DFT results

formula & symmetry & case & method & result \\
\hline
V4MnFe2 & Cmmm & double counting: fixed, bands: r2scan, kelvin: 600 & r²SCAN+DMFT at 600 K with a fixed double counting & share of the density of states projected onto magnetic ions at the poorer gap edge in dynamical mean-field theory (0 if there is no gap or a wide band sets it) 0.00 % \\
Cs$_4$HgP$_2$ & R$\bar{3}$m & start: r²SCAN & G0W0 from r²SCAN & lowest direct E$_g$^QP (G0W0 from r2SCAN) 2.05 eV; G₀W₀/r²SCAN gap difference E$_g$(direct) − E$_g$(fundamental) 0.31 eV \\
MnFeGe (11$\bar{2}$0) & P$\bar{3}$m1 & - & DFT (r2SCAN) & work function φ 4.50 eV \\
Ti4RuGe & P21/m & - & DFT (r2SCAN) & crystallographic density D$_x$ 6.31 g/cm^3; ΔE vs. competing phases 147 meV/atom; cohesive energy E$_c$ 5.29 eV atom⁻¹; DOS(E$_F$) 0.79 per eV per atom \\